r²SCAN0 gives CsRbAgAuSSe (No. 1) (remark: doubtful: the cells may differ in a second way, such as a distortion that only some of them made, so their differences needn't come from the stated change) a calculated band gap of 3.50 eV.
v2-sregTM predicts that MgNi2In (10-10) (No. 194) (d_slab = 11.1 Å) has a calculated band gap of 0.00 eV.
hybrid DFT (HSE06) gives CaPtAl (Pbcm) a calculated band gap of 0.00 eV.
HISS gives Co4NiAl5 (No. 123) a calculated band gap of 0.00 eV.